Simulation summary

formula & symmetry & system & theory & ²⁷Al quadrupolar coupling constant [MHz] & Voronoi atomic spin population ρ [electrons] \\
\hline
α-alumina & R3̄c, #167 & complex formed by a F-for-O substitution and a Ca-for-Al substitution, charge +1, spin 1/2, about C1 symmetry, nucleus: Al with 6 O at 1.80 to 2.17 Å, 2.17 Å from the atom with the most spin & PBEsol on HSE06 geometries & -6.82 & -0.002 \\
wurtzite AlN & P63mc & Si on Al's site next to Y on Al's site, charge 0, spin 1/2, about C1 symmetry, nucleus: Al with 4 N at 1.87 to 1.90 Å, 3.13 Å from the atom with the most spin & PBEsol on HSE06 geometries & -2.51 & 0.015 \\
β-silicon nitride & P6₃/m, #176 & complex formed by a Hf-for-Si substitution and an Al-for-Si substitution, charge 0, spin 1/2, about Cs symmetry, nucleus: Al with 4 N at 1.79 to 1.86 Å, part of the defect, 1.86 Å from the atom with the most spin & PBEsol on HSE06 geometries & -8.15 & -0.001 \\
monoclinic HfO2 & P21/c & Al on Hf's site next to interstitial Cu, charge +1, spin 1/2, about C1 symmetry, nucleus: Al with 5 O at 1.79 to 2.13 Å and 1 Cu at 2.49 Å, part of the defect, 2.49 Å from the atom with the most spin & r²SCAN on HSE06 geometries & 6.20 & -0.004 \\
alpha-quartz germanium dioxide & P3₁21, #152 & complex formed by an Y-for-Ge substitution and an Al-for-Ge substitution, charge -1, spin 1/2, about C1 symmetry, nucleus: Al with 4 O at 1.72 to 1.81 Å, part of the defect, 1.81 Å from the atom with the most spin & r²SCAN on HSE06 geometries & 11.4 & -0.011 \\
wurtzite zinc oxide & P6₃mc, #186 & complex formed by a Cu-for-Zn substitution and an Al-for-Zn substitution, charge +1, spin 1/2, about Cs symmetry, nucleus: Al with 4 O at 1.77 to 1.79 Å, part of the defect, 3.28 Å from the atom with the most spin & r²SCAN on HSE06 geometries & -0.63 & 0.000 \\